Formula & Space group & Case & Functional & Remark & Result \\
\hline
GaSb (F-43m) at 6.25% Mg occupancy of the Ga site (1.1×10²¹ Mg atoms per cm³) & - & periodic dopant array, charge state q = 0, cell fixed to the undoped r2SCAN+rVV10 lattice, no SOC & r2SCAN & not checked against measurements & number of delocalised holes introduced per dopant 1 \\
amorphous In-Ga-Zn oxide (In:Ga:Zn = 3:1:1) & - & O atom (bonded to 1 In, 1 Ga and 1 Zn; 3.79 Å from the defect) at an O vacancy with one H 2.8 Å away (charge -1; as H on metal; the missing O was bonded to 3 In; the metals nearest to the vacant site are In at 1.6 Å, In at 1.8 Å, In at 2.3 Å, In at 3.2 Å and Ga at 3.6 Å) & r2SCAN & not checked against measurements; a learned potential made the glass; it may ionize in a larger cell; metals trap two of the electrons, and in HSE06 such forms are almost never as stable as charge +1; without the cell's charged background, about 0.2 eV higher per unit of positive charge; with the core hole its sign may differ & initial-state contribution to the O 1s binding energy shift from the average over O atoms in the defect-free film -0.07 eV; defect-induced initial-state shift in the O 1s binding energy of the same atom -0.31 eV \\
amorphous In-Ga-Zn oxide (In:Ga:Zn = 3:2:1) & - & O atom (bonded to 1 In and 2 Ga; 3.55 Å from the defect) at interstitial H (charge +1; as a hydroxyl; nearest metals Ga at 2.3 Å, Zn at 2.5 Å, Ga at 2.7 Å, In at 2.7 Å and Ga at 3.0 Å) & r2SCAN & not checked against measurements; a learned potential made the glass; without the cell's charged background, about 0.2 eV higher per unit of positive charge; with the core hole its sign may differ & initial-state contribution to the O 1s binding energy shift from the average over O atoms in the defect-free film 0.21 eV; defect-induced initial-state shift in the O 1s binding energy of the same atom 0.34 eV \\
the reaction Si2H6* → SiH3SiH2* + H* on Ru/Si-terminated CsCl-type RuSi(110) precovered with 6.2 CO per nm² & - & 0.97 nm² cell & rev-vdW-DF2 & the saddle has no imaginary mode on a rigid slab & length of the breaking Si-H bond in the transition state 1.67 Å; net Bader charge on the adsorbate in the activated complex 0.13 e; ZPE correction to the forward barrier -0.03 eV \\
GaAlSb2 & P-4m2 & Fe on Al's site, an ordered alloy & r2SCAN+rVV10 with HSE06 band edges & this method missed its lab check on levels & no-phonon line energy for electron trapping by the defect in charge state 0 0.58 eV; lattice relaxation energy for electron capture by the 0 charge state 0.07 eV; photoluminescence linewidth at 300 K for recombination of a conduction-band electron with the defect in charge state 0 0.14 eV \\
isolated slab with 6 metal-atom layers built from bulk ferroelectric Pca21 Hf0.5Zr0.5O2 in the (100) orientation & - & polar axis [001], Hf planes alternating with Zr planes, NH-for-O substitution at a coverage of 1 per 26 Å² on each surface & HSE06 on r2SCAN+rVV10 geometries & not checked against measurements; the bare film is only metastable; sensitive to the arrangement of H & ΔIP vs. bare film (bulk VBM reference, mean of both surfaces) -1.06 eV \\
diamond cubic Si & Fd-3m & Au on Si's site next to Se on Si's site, net spin 2 μB at charge +1 and 1 μB at charge 0 & HSE06 & the spin is unsure; from an extrapolated curve; such barriers missed their lab check, and real ones can be far lower & classical barrier for electron capture at charge state +1 (configuration-coordinate diagram) 0.42 eV; Eb,p (classical, CC diagram, q = 0 before capture) 0.19 eV \\
reaction Mo((CH3)3CN)2Cl2* → Mo(CH3C(CH2)(CH3)N)((CH3)3CN)Cl2* + H* on Mo(110) precovered with 9.1 CO per nm² & - & slab cell with a surface area of 1.75 nm² & optB88-vdW//rev-vdW-DF2 & the same calculation in rev-vdW-DF2 missed its lab check on clean surfaces' barriers; the surface itself rearranges; the layer rearranges into a higher form than its reference, and a lower one may exist & change in apparent activation energy relative to the clean surface, both measured from the gas phase 3.23 eV \\
cubic yttrium sesquioxide & - & Zr–vacancy complex (Zr(Y)–V(O)), defect charge -1, Y site with CN = 6, host d(Y–O) = 2.25–2.33 Å & r2SCAN & the ground state's spin is unsure; the vacancy's electrons may be shared out unevenly & Bader atomic charge at a single O site (distance to defect centre: 3.8 Å) -1.48 e; Y Bader charge averaged over 2 atoms located 3.9 Å from the center of the defect 2.20 e; Bader atomic charge at a single Y site (distance to defect centre: 4.0 Å) 2.21 e; Bader atomic charge at a single Y site (distance to defect centre: 4.5 Å) 2.11 e; Bader atomic charge at a single Y site (distance to defect centre: 4.6 Å) 2.12 e; Bader atomic charge at a single O site (distance to defect centre: 4.8 Å) -1.48 e \\
V_Si plus added H close to the interface between Si2N2O and Si(001) & - & 3.5 Å from interface 1 on the Si side & TASK & one site in one model; a broken-symmetry spin state; the same calculation in HSE06 missed its lab check & trap energy ET − EV for the 0/-1 transition, referenced to the Si valence band 0.55 eV \\
adsorbed Si(CH3)2 on the Al/Cu-terminated (001) facet of the η2 phase of CuAl (lattice parameters a > c > b) & - & - & rev-vdW-DF2 & - & q_Bader(ads) -0.88 e; work function change upon adsorption at one adsorbate per 1.23 nm² 0.07 eV; wavenumber of the stiffest harmonic adsorbate mode 2997 cm⁻¹ \\
the reaction Hf(NH3)CpCl2* → HfCpCl2* + NH3* on Hf/N-terminated HfN(100) & - & - & rev-vdW-DF2 & this method puts whole depositions too far uphill & reaction energy at infinite separation of the adsorbed species -0.64 eV \\
interstitial O in amorphous In-Ga-Zn oxide (In:Ga:Zn = 1:2:1) & - & mean over sites & HISS + transition-state theory with r2SCAN prefactors & a learned potential made the glass; not checked against measurements; it may sooner change its charge at some sites; a lower hop is often missed & log₁₀(k/s⁻¹) for the lowest-barrier hop of the excess oxide ion, q = -2, 100 °C -0.3; log₁₀(k/s⁻¹) for the lowest-barrier hop of the excess oxide ion, q = -2, 250 °C 3.6; log₁₀(k/s⁻¹) for the lowest-barrier hop of the excess oxide ion, q = -2, 400 °C 5.7 \\
theta-Al2O3 & C2/m & vacancy of O, on the O site with 3 Al neighbours at a mean 1.79 Å, net spin 1 μB at charge +1 and 0 μB at charge 0, in a metastable form at charge +1 & DD-r2SCAN + one-dimensional multiphonon theory with HSE06 coupling & one charge is never the lowest (negative U); other routes probably dominate; such values missed their lab check badly, and real capture can be far faster & direct multiphonon-emission cross section for conduction-band electron capture at 300 K, q = +1 5.6e-24 cm² \\
interstitial C near the interface of amorphous Al2O3 on amorphous InGaZn4O7 & - & 2.0 Å into the amorphous Al2O3 from interface 2, bonded to 1 Al + 2 O at charge +2, bonded to 2 Al + 1 O at charge 0 & HSE06 & one site in one model; one charge is only metastable; not converged with the cell's size; this method missed its lab check; includes rebonding & vertical defect level above the valence band edge of amorphous InGaZn4O7, charge state 0 to +1 0.62 eV; E(q = +1, geometry of q = 0) − E(q = +1, relaxed geometry) 2.01 eV; ΔQ between the relaxed geometries of charge states +1 and 0 5.5 amu^½ Å \\
amorphous In-Ga mixed oxide with a molar In-to-Ga ratio of 1:2 & - & Ga atom (bonded to 4 O at 1.80 to 1.91 Å) (the 2nd highest in coupling of 3 such), undefected host, quenched structure no. 7 & r2SCAN with semicore states & such values missed their lab check; a learned potential made the glass & ⁷¹Ga NMR quadrupolar coupling parameter C_Q 17.0 MHz \\
amorphous phase of In-Ga-Zn-O with 5:1:3 cation stoichiometry & - & In atom (neighbours O at 2.04, 2.07, 2.08, 2.29 and 2.35 Å; nearest metal Zn at 3.09 Å; 2.56 Å from the defect) at an O vacancy (charge +2; the missing O was bonded to 2 In and 2 Zn; nearest metals In at 2.1 Å, Zn at 2.4 Å, In at 2.6 Å, Zn at 2.8 Å and Zn at 2.8 Å) & r2SCAN & not checked against measurements; a learned potential made the glass; includes a lasting rearrangement of the glass; without the cell's charged background, about 0.2 eV higher per unit of positive charge; with the core hole its sign may differ & initial-state contribution to the In 1s binding energy shift from the average over In atoms in the defect-free film -0.01 eV; defect-induced initial-state shift in the In 1s binding energy of the same atom 0.40 eV \\
2nd TS for Si-Ge cleavage with OH⁻(aq) as the etching species and the SiH2(GeH3)-GeH3 cluster standing in for SiGe & - & no further explicit waters, etchant at 1 mol/L, associative path; at this point: Si-Ge breaks & B3LYP-D4/C-PCM & - & Si–Ge(leaving group) distance 2.856 Å; imaginary frequency (absolute value) 36 cm⁻¹ \\
gaseous GaCl2(hfac) & - & name: dichloro(hexafluoroacetylacetonato)gallium & binary-encounter-Bethe (BEB) theory on Hartree-Fock orbitals with an ωB97M-V threshold & not checked against measurements & electron energy E_max at peak ionization cross section 101 eV \\
amorphous Ga-Zn oxide (Ga:Zn = 1:5) & - & Ga atom (bonded to 4 O; 3.45 Å from the defect) at an O vacancy (charge 0; the missing O was bonded to 2 Ga and 1 Zn; nearest metals Ga at 1.3 Å, Ga at 1.5 Å, Zn at 2.6 Å, Zn at 3.1 Å and Zn at 3.1 Å) & r2SCAN & not checked against measurements; a learned potential made the glass; with the core hole its sign may differ & initial-state contribution to the Ga 1s binding energy shift from the average over Ga atoms in the defect-free film 0.10 eV; defect-induced initial-state shift in the Ga 1s binding energy of the same atom 0.18 eV \\
Pt monomer at an A step (square microfacet) on Hf(0001) & - & - & PBEsol & the same calculation in r2SCAN+rVV10 missed its lab check on metal adatoms & adsorption energy at the step foot, relative to the free atom (negative = bound) -8.604 eV \\
a-Ga-Zn-O (Ga:Zn = 5:1) containing an H_i defect & - & 174-atom model no. 2 & DD-PBE0 + transition-state theory with r2SCAN prefactors & a learned potential made the glass; the activation energy is too high, to judge by measurements & diffusion activation energy of the defect (charge state +1, 100–400 °C) 0.78 eV \\
boundary diffusion of P in hcp Ru along the (11-24)[1-100] symmetric tilt boundary & - & - & RPBE & the same calculation in r2SCAN missed its lab check & excess energy of P on a substitutional site over the most favorable P configuration there 0.33 eV; relative stability of the P_Ru–V_Ru pair (energy above the most stable P state there) 1.54 eV; ΔE_int for P (interstitial or interstitialcy, relative to the most stable P state there) 0.00 eV \\
substitutional W on the Sc site at the Al3Sc(111)/Ti(0001) coincidence interface & - & Γ = 1/0.87 atoms/nm², 1:4 interface supercell, twisted by 0°, Ti lattice strained -1.6% and -1.6% & PBEsol & the same calculation in r2SCAN missed its lab check; an idealized interface, with no sites tried inside the Ti; the conductor would break within itself first & Δ(2γ_int) per solute atom in the Rice-Wang model, solute on the Ti fracture surface (negative = embrittling) 3.83 eV \\